vdW-DF-cx run on Cd1 Mg4 O6 Zn1 in C2, No. 5 (remark: doubtful: it includes the strain energy of another functional's geometry) finished: ΔH_mix relative to Mg2ZnO3 (C2/c) and Mg2CdO3 (C2/c) = 9.260 meV/atom